Task: estimate the transition-state theory on rev-vdW-DF2//r2SCAN+rVV10 (no better than guessing on published processes) result for the initial uptake of pentakis(dimethylamido)tantalum after the inhibitor bis(dimethylamino)dimethylsilane (100 Pa; a layer with a one-molecule gap in each cell wherever it stays, which leaves SiOCH with none) on bare Cu(111) versus methylated amorphous SiO2 (a model of SiOCH), with 2.8 Si-CH3 and 1.4 OH per nm² (precursor at 10 Pa) (remark: this method missed its lab check on sticking probabilities; first steps on ideal surfaces, not a film's selectivity; one patch of a glass that a learned potential made; the slab may have a lower form; this approach missed its lab check on selectivity; uptake on Cu(111) may be too high).
Answer: log10 of the uptake rate on Cu(111) over that on SiOCH (150 °C) -0.9, log10 of the uptake rate on Cu(111) over that on SiOCH (250 °C) -1.8 and log10 of the uptake rate on Cu(111) over that on SiOCH (350 °C) -2.2

Q: What does RPBE on r2SCAN geometries give for Bi on Mo's site at the top of the slip by 1/2[1-11] on (110) in Mo (Im-3m) (remark: not checked against measurements; the reference site may not be converged)?
A: The segregation energy (on the site nearest the fault plane, negative if bound) is -1.021 eV.

Task: estimate the rev-vdW-DF2 result for SiCl3 adsorbed on Ni(111).
Answer: net Bader charge on the adsorbate -0.18 e, work function change on adsorption (one adsorbate per 0.85 nm²) 0.13 eV and highest harmonic wavenumber of the adsorbate 520 cm-1

Task: estimate the r2SCAN result for Cu at the Ir(111)/TiN(111) coincidence interface with N-terminated TiN (1 solute per 1.02 nm², 16:13 surface unit cell match, twist angle 13.9°, TiN strain 0.8% and 0.8%) (remark: not checked against measurements; an idealized interface, with no sites tried inside the TiN).
Answer: free-surface segregation energy from a substitutional site in bulk Ir (negative if bound) (solute on the Ir fracture surface) -2.00 eV